According to DFT (PBEsol), the band of the torsion of OH bonded to Si (one mode per cell) at the reacting site before the step Hf-O-H* + SiMe3(NMe2) → Hf-O-SiMe3* + HNMe2 (earlier: HfCl4 binds at O-H and loses Cl as HCl, then H2O replaces the grafted group's Cl with OH, releasing HCl (three times)) on hydroxylated α-cristobalite SiO<sub>2</sub>(101) (single silanols, 4.9 OH/nm²) (1.6 nm² cell) (remark: not checked against measurements; rough, from few k-points) has an in-plane IR intensity per cell (x + y) of 150 km/mol.